First-principles data

SeO2 in P41212
functional: r2SCAN+rVV10
mass per unit volume: 4.41 g/cm³
formation energy with respect to competing phases: 53 meV atom⁻¹
energy of cohesion: 3.50 eV/atom
lab value: SeO2 (downeyite, P42/mbc): density 4.161 g/cm³ (X-ray)

monoclinic SiTe₂ in P2₁/c
functional: r2SCAN meta-GGA
cell volume per atom: 34.2 Å³/atom

tetragonal O₆SiTeZn in P4₂nm
functional: r2SCAN meta-GGA
cell volume per atom: 9.8 Å³/atom

hexagonal KNbS₂ in P6₃/mmc
functional: r2SCANh
computed minimum direct energy gap: 1.74 eV
mass per unit volume: 4.07 g/cm³
formation energy with respect to competing phases: -5 meV atom⁻¹